Simulation summary

B5AlN4P2 (space group R3), +0.5% biaxial strain in the (0001) plane | PET-MAD-S 1.6 (machine-learned potential) | volume: 9.0 Å³ per atom